DFT results

PBEsol ΔSCF on r2SCAN+rVV10 geometries predicts that a surface O atom (bonded to 3 Al, and to Zr of the adsorbate; 0.1 Å below the adsorbate-free surface's top heavy atom; O-Al 1.82 to 2.02 Å, O-adsorbate Zr 2.14 Å; one of 2 alike) beside intact adsorbed ZrCl4 on clean (0001)-oriented α-Al$_2$O$_3$ surface (adsorbed at a surface density of 0.73 × 10¹⁴ per cm²) (remark: its lab check passed, but had no case like this) has a core-level O 1s binding energy (from the vacuum level of the adsorbate-free surface, calibrated to one measured line) of 536.49 eV and a core-level O 1s binding-energy shift (relative to the substrate's own line) of 1.03 eV.
HSE06 ΔSCF on r2SCAN+rVV10 geometries predicts that a surface O atom (bonded to 2 Hf, and to Hf of the adsorbate; 0.1 Å above the adsorbate-free surface's top heavy atom) beside intact adsorbed HfCp(NMe2)3 on bare, unpassivated ($\bar{1}$11) surface of the monoclinic polymorph of HfO$_2$ (adsorbed at a surface density of 0.76 × 10¹⁴ per cm²) (remark: its lab check passed, but had no case like this) has a core-level O 1s binding energy (from the vacuum level of the adsorbate-free surface, calibrated to one measured line) of 534.79 eV and a core-level O 1s binding-energy shift (relative to the substrate's own line) of -0.69 eV.
HSE06 ΔSCF on r2SCAN+rVV10 geometries gives a surface O atom (bonded to Si, and to Hf of the adsorbate; 0.4 Å below the adsorbate-free surface's top heavy atom) beside the adsorbed product of the step O-H* + HfCp(NMe2)3 → O-Hf(NMe2)3* + CpH on (101) surface of α-cristobalite SiO$_2$ with a single-silanol density of 4.9 nm⁻² (adsorbed at a surface density of 0.61 × 10¹⁴ per cm²) (remark: its lab check passed, but had no case like this; the product may have lower forms) a core-level O 1s binding energy (from the vacuum level of the adsorbate-free surface, calibrated to one measured line) of 536.36 eV and a core-level O 1s binding-energy shift (relative to the substrate's own line) of -1.59 eV.
r2SCAN ΔSCF on r2SCAN+rVV10 geometries predicts that a surface O atom (bonded to Ru, and to Ti of the adsorbate; 0.8 Å above the adsorbate-free surface's top heavy atom) beside intact adsorbed TiCl4 on O-precovered Ru(0001) (0.25 ML, hcp sites, 2×2) (adsorbed at a surface density of 0.99 × 10¹⁴ per cm²) (remark: its lab check passed, but had no case like this; partly dissociated, with a bond stretched by over 18%; at best metastable, as a reacted form is lower; a bond of the surface opens) has a core-level O 1s binding energy (from the Fermi level, calibrated to one measured line) of 529.70 eV.
HSE06 ΔSCF on r2SCAN+rVV10 geometries predicts that a surface O atom (bonded to 3 Zr, and to Hf of the adsorbate; 1.2 Å below the adsorbate-free surface's top heavy atom) beside the adsorbed product of the step O-HfCl3* + H2O → O-HfCl2(OH)* + HCl (earlier: HfCl4 binds at O-H and loses Cl as HCl) on hydroxylated m-ZrO$_2$($\bar{1}$11) at a bridging OH coverage of 4.5 nm⁻² (adsorbed at a surface density of 0.75 × 10¹⁴ per cm²) (remark: its lab check passed, but had no case like this; the product may have lower forms) has a core-level O 1s binding energy (from the vacuum level of the adsorbate-free surface, calibrated to one measured line) of 534.50 eV and a core-level O 1s binding-energy shift (relative to the substrate's own line) of -0.13 eV.
HSE06 ΔSCF on r2SCAN+rVV10 geometries predicts that a surface O atom (bonded to Ga, Zn and In, and to Zr of the adsorbate; 1.7 Å below the adsorbate-free surface's top heavy atom) beside intact adsorbed Zr(NMe2)4 on bare amorphous InGaZnO4 (coverage 0.86 per nm²) (remark: its lab check passed, but had no case like this; one small patch, and a learned potential made the glass; partly dissociated, with a bond stretched by over 18%) has a core-level O 1s binding energy (from the vacuum level of the adsorbate-free surface, calibrated to one measured line) of 535.96 eV and a core-level O 1s binding-energy shift (relative to the substrate's own line) of -0.09 eV.
PBEsol ΔSCF on r2SCAN+rVV10 geometries gives a surface O atom (bonded to Ir, and to C of the adsorbate; 0.8 Å above the adsorbate-free surface's top heavy atom) beside reacted EtCOOH (split into C3H5O (on Ir and O) and OH (on Ir)) on p(2×2)-O/Ir(111) (0.25 ML, fcc hollow) (adsorbed at a surface density of 0.98 × 10¹⁴ per cm²) (remark: its lab check passed, but had no case like this; other products may be lower) a core-level O 1s binding energy (from the Fermi level, calibrated to one measured line) of 531.20 eV.
PBEsol ΔSCF on HSE06 geometries gives the mean line of the regular O atoms inside the amorphous Al2O3 in a stack of Al$_2$O$_3$/Al$_{0.25}$Ga$_{0.75}$N(0001) (remark: one small model of the interface; the glass has partly ordered) a core-level O 1s binding energy (from the valence band maximum of Al0.25Ga0.75N, calibrated to one measured line) of 529.88 eV.
HSE06 ΔSCF on r2SCAN+rVV10 geometries gives a surface O atom (bonded to 2 Zn, and to Hf of the adsorbate; 0.6 Å above the adsorbate-free surface's top heavy atom) beside the adsorbed product of the step Hf(NEtMe)4 → Hf(NEtMe)3* + NEtMe* on bare w-ZnO(10$\bar{1}$0) (adsorbed at a surface density of 0.75 × 10¹⁴ per cm²) (remark: its lab check passed, but had no case like this; the product may have lower forms) a core-level O 1s binding energy (from the vacuum level of the adsorbate-free surface, calibrated to one measured line) of 535.42 eV and a core-level O 1s binding-energy shift (relative to the substrate's own line) of 0.05 eV.
LAK ΔSCF on r2SCAN geometries predicts that an added O atom (bonded to 2 Hf at 1.88 to 1.95 Å with an angle of 137°; 4.3 Å into the amorphous HfO2 from the electrode's outer plane) at interstitial O (4.3 Å into the amorphous HfO2 from the electrode's outer plane) in a stack of amorphous HfO$_2$ capacitor with TiN(001) electrodes and 5.2 excess O atoms per nm² (remark: atoms' shifts narrowly missed their lab check; one small model of the interface; the stack has a lower, rebuilt form; includes a wider rearrangement of the stack; atoms move off their sites; the oxide's binding energies are probably too high) has a core-level O 1s binding energy (from the Fermi level, calibrated to one measured line) of 529.54 eV.
PBEsol ΔSCF on r2SCAN+rVV10 geometries gives an O atom (in CO; bonded to C) of the adsorbed product of the step Mo(CO)6 → Mo(CO)5* + CO* on bare Pt(111) surface (adsorbed at a surface density of 0.94 × 10¹⁴ per cm²) (remark: its lab check passed, but had no case like this; the program warned about the relaxation's electronic state; the product may have lower forms) a core-level O 1s binding energy (from the Fermi level, calibrated to one measured line) of 530.44 eV.
RPBE ΔSCF on r2SCAN+rVV10 geometries gives an O atom (in C10H10Co2O4; bonded to C, and to Rh of the surface) of reacted dicobalt hexacarbonyl tert-butylacetylene (split into C10H10Co2O4 (on Rh) and 2 × CO (on Rh)) on bare Rh(111) (coverage 1.01 per nm²) (remark: its lab check passed, but had no case like this; other products may be lower) a core-level O 1s binding energy (from the Fermi level, calibrated to one measured line) of 530.85 eV.
r2SCAN ΔSCF on r2SCAN+rVV10 geometries gives an O atom (bonded to C) of intact adsorbed CO on bare NiAl(110) surface (adsorbed at a surface density of 1.08 × 10¹⁴ per cm²) (remark: its lab check passed, but had no case like this) a core-level O 1s binding energy (from the Fermi level, calibrated to one measured line) of 532.39 eV.
HSE06 ΔSCF on r2SCAN+rVV10 geometries gives a surface O atom (bonded to 2 H and Al; donating 2 H bonds to O; level with the surface's top heavy atom; one of 3 alike) of AlN(0001), with OH on three in four of the top Al atoms and H2O on the rest (remark: its lab check passed, but had no case like this; the slab has an unscreened polarization field; the surface is metastable, as it has a lower form) a core-level O 1s binding energy (from the vacuum level, calibrated to one measured line) of 538.47 eV.
PBEsol ΔSCF on r2SCAN+rVV10 geometries gives an O atom (bonded to C and Cu; one of 2 alike) of gaseous (hexafluoroacetylacetonato)(vinyltrimethylsilane)copper (Cu(hfac)(vtms)) (free molecule) (remark: its lab check passed, but lacked some of these elements) a core-level O 1s binding energy (from the vacuum level, calibrated to one measured line) of 538.22 eV and a core-level O 1s binding-energy shift (relative to O bonded to 2 H in gaseous H2O) of -1.68 eV.
HSE06 ΔSCF on r2SCAN+rVV10 geometries gives a surface O atom (bonded to H and Sn; accepting an H bond from O; level with the surface's top heavy atom; one of 6 alike) of hydroxylated rutile SnO2(110), with 4.7 terminal OH and 4.7 bridging OH per nm² (remark: its lab check passed, but had no case like this) a core-level O 1s binding energy (from the vacuum level, calibrated to one measured line) of 536.67 eV and a core-level O 1s binding-energy shift (relative to the substrate's own line) of 0.64 eV.
r2SCAN ΔSCF on r2SCAN+rVV10 geometries predicts that a surface O atom (bonded to 3 Ti, and to Al of the adsorbate; level with the adsorbate-free surface's top heavy atom) beside reacted AlMe2(OiPr) (turned into C5H14AlO (with H from the slab, on O)) on O-terminated TiN(111) (1 ML of O on the sites of the next N layer, with H on one third of the O atoms) (adsorbed at a surface density of 1.08 × 10¹⁴ per cm²) (remark: its lab check passed, but had no case like this; an idealized termination; other products may be lower) has a core-level O 1s binding energy (from the Fermi level, calibrated to one measured line) of 531.20 eV.
RPBE ΔSCF on r2SCAN+rVV10 geometries predicts that an O atom (in C2F3O; bonded to C, and to Si of the surface) of reacted CF3COOH (split into OH (on Si) and C2F3O (on Ni and Si)) on clean (010) face of orthorhombic NiSi (Pnma, shortest axis b) (adsorbed at a surface density of 0.89 × 10¹⁴ per cm²) (remark: its lab check passed, but had no case like this; the thin slab distorts; the surface is metastable, as it has a lower form; other products may be lower) has a core-level O 1s binding energy (from the Fermi level, calibrated to one measured line) of 531.28 eV.
r2SCAN ΔSCF gives an O atom (bonded to 1 Ti at 1.70 Å and 1 Al at 1.84 Å with an angle of 172°; 1.9 Å into the amorphous Al2O3 from the electrode's outer plane) in a stack of amorphous Al$_2$O$_3$ capacitor with TiN(001) electrodes and 5.2 excess O atoms per nm² (remark: atoms' shifts narrowly missed their lab check; one small model of the interface; the stack has a lower, rebuilt form; the oxide's binding energies are probably too high) a core-level O 1s binding energy (from the Fermi level, calibrated to one measured line) of 529.34 eV.
HSE06 ΔSCF on r2SCAN+rVV10 geometries predicts that a surface O atom (bonded to 2 Ti and 4 Sr; 1.9 Å below the surface's top heavy atom; one of 8 alike) of bare tetragonal SrTiO3(001), TiO2-ended (remark: its lab check passed, but had no case like this; the real surface's full reconstruction is left out) has a core-level O 1s binding energy (from the vacuum level, calibrated to one measured line) of 534.72 eV and a core-level O 1s binding-energy shift (relative to the substrate's own line) of 0.62 eV.
r2SCAN ΔSCF on r2SCAN+rVV10 geometries gives an O atom (bonded to C; one of 3 alike) of gaseous tricarbonyl(1,3-cyclohexadiene)ruthenium (Ru(chd)(CO)3) (free molecule) (remark: its lab check passed, but lacked some of these elements) a core-level O 1s binding energy (from the vacuum level, calibrated to one measured line) of 539.18 eV, a core-level O 1s binding-energy shift (relative to O bonded to 2 H in gaseous H2O) of -0.72 eV, an initial-state part of the O 1s shift (relative to O bonded to 2 H in gaseous H2O) of 1.88 eV and a final-state (screening) part of the O 1s shift (relative to O bonded to 2 H in gaseous H2O) of -2.60 eV.